Computed values

compound	system	theory	remark	IR intensity per cell with the field normal to the surface [km/mol]
α-cristobalite SiO2(101) with a single-silanol density of 4.9 nm⁻²	band of the symmetric Si-O stretch of O bonded to two Si (mixed with the symmetric Si-C stretch of CH3 bonded to Si; motion of the slab's own bonds; one mode per cell) at the reacting site after the step O-H* + SiMe2(NMe2)2 → O-SiMe2(NMe2)* + HNMe2, simulation cell of 1.6 nm²	rev-vdW-DF2	not checked against measurements; the product may have lower forms; less sure, as it couples to atoms that were held	0.2